Sr3Fe2SnS9 (P-3m1) was studied in DFT (r2SCAN), where its density of states within about 0.4 eV of the Fermi level equals 0.550 states/eV per atom, its spin polarisation near the Fermi level equals -17.03 % and its largest spin moment on one atom equals 2.857 μB.
Within DFT (PBEsol), Ir5Au (Cmmm) is found to have a volume of 14.6 Å³ per atom.
Within DFT (r2SCAN), Mg2SnCa2Se5 (I4mm) is found to have a volume of 24.5 Å³ per atom.
Ni2AgAsO6 (R3) (moments aligned ferromagnetically) was studied in DFT (PBEsol), where its density of states within about 0.2 eV of the Fermi level equals 0.546 states/eV per atom, its spin polarisation near the Fermi level equals -45.39 % and its largest spin moment on one atom equals 1.362 μB.
TaW2SiMo2 (I4/mmm) was studied in PET-OMat-S (machine-learned potential), where its elastic constant C44 equals 87.35 GPa, its Poisson's ratio (Hill average) equals 0.365, its longitudinal speed of sound in a polycrystal equals 4.940 km/s, its transverse speed of sound in a polycrystal equals 2.280 km/s and its elastic Debye temperature equals 304.9 K.
Within DFT (r2SCAN), ZnRh4Zr2Sc (R-3m) (under biaxial strain of +1.5% in the (11-20) plane) is found to have a density of states within about 0.2 eV of the Fermi level of 0.567 states/eV per atom, an energy relative to the unstrained cell of 3.980 meV/atom and a mean in-plane stress, positive in tension of 2.692 GPa.
RhFeBi2O8 (Cmmm) was studied in DFT (LDA), where its net moment equals 0.34 μB per atom.
Hg2Cd2KAs3 (R-3m) was studied in vdW-DF-cx, where its volume equals 25.5 Å³ per atom.
MnHfC (P-62m) (under biaxial strain of -1.6% in the (0001) plane) was studied in DFT (r2SCAN), where its density of states within about 0.2 eV of the Fermi level equals 0.514 states/eV per atom, its energy relative to the unstrained cell equals 11.48 meV/atom and its mean in-plane stress, positive in tension equals -10.35 GPa.
Within DFT (PBEsol), CuPd4CoW2 (P4/mmm) is found to have a net moment of 0.32 μB per atom.
cubic perovskite YbKF3 was studied in hybrid DFT (HSE06) (remark: 4f levels left out), where its calculated smallest direct gap equals 8.508 eV and its median energy of the optical transitions equals 19.03 eV.
OsLiF6 (R-3) was studied in DFT (LDA), where its largest spin moment on one atom equals 2.119 μB.
Within N12, ordered Cd0.5Zn0.25Hg0.25Te (Pmm2) (remark: doubtful: the gap is so narrow that the bands may be inverted) is found to have a hole mass (harmonic mean over directions) of 0.080 m_e.
Within DFT (LDA), Co3Ta (R-3m) (remark: doubtful: it includes the strain energy of another functional's geometry) is found to have an energy of formation of -0.33 eV per atom.
Within DFT (PBEsol), CuAg (P4/mmm) (remark: doubtful) is found to have a refractive index at 193 nm of 1.133.
Within PBEsol+SOC, a 2D sheet of ZrNI (constrained to the UNI lattice) is found to have an electron affinity of 4.43 eV.
Cu3Au-type SnNi3 was studied in LAK (remark: doubtful: the average over energy may be far from the value at the Fermi level itself, and can even change the other way), where its density of states within about 0.2 eV of the Fermi level equals 0.678 states/eV per atom.
ordered Hf0.5Ti0.5Rh3In2 (Amm2) (under biaxial strain of +1% in the (001) plane) was studied in DFT (PBEsol), where its density of states within about 0.4 eV of the Fermi level equals 0.462 states/eV per atom, its energy relative to the unstrained cell equals 2.044 meV/atom and its mean in-plane stress, positive in tension equals 2.217 GPa.
Within DFT (r2SCAN), Sn2TiGa3N2 (P3m1) (constrained to the Sc3TiSn2N2 lattice) is found to have a calculated band gap of 0.00 eV.
Within PBEsol+DMFT, NiCo2FeMn (Fmm2) (under biaxial strain of +1.2% in the (001) plane) is found to have a calculated band gap of 0.00 eV.
Within DFT (PBEsol), Zr2N2Te (P-3m1) (under uniaxial strain of -0.75% in the [11-20] direction) is found to have a calculated band gap of 0.00 eV.
PtSrO3 (Imma) was studied in LAK (remark: doubtful: it includes the strain energy of another functional's geometry), where its energy of formation equals -1.74 eV per atom.
Al2Zn2FeMn3 (Fmmm) was studied in MACE-MPA-0 (machine-learned potential), where its volume equals 13.2 Å³ per atom.
W3VZr2 (P4/mmm) was studied in hybrid DFT (HSE06), where its calculated band gap equals 0.00 eV.